Calculated properties

According to HISS, Ni5Sb [Cmmm] has a density of states within about 0.4 eV of the Fermi energy of 0.569 states/eV per atom.
According to SCAN, Ta<sub>2</sub>MoWN<sub>4</sub> [Amm2, No. 38] has a density of states within about 0.4 eV of the Fermi energy of 0.381 states/eV per atom.